According to r2SCAN+rVV10, the reaction Nb-O + H2 → Nb-H + H-O of one molecule with one Nb-O bond in amorphous Nb2O5 network (one typical site, d(Nb–O) = 2 Å, ∠Nb–O–Nb = 163°, attacked Nb coordination 6 O, leaving O coordination 2 Nb, molecule not yet present) (remark: a learned potential made the glass) has an attacked-Nb Bader charge of 2.87 e and a Bader charge of the leaving oxygen of -1.13 e.